DFT results

Compound  Symmetry  Functional  Remark  Volume [A^3/atom]
ordered Hf0.75Ti0.25C  #65  r2SCAN meta-GGA  -  12
LaTaNbAu2  I-4m2  r2SCAN meta-GGA  doubtful  22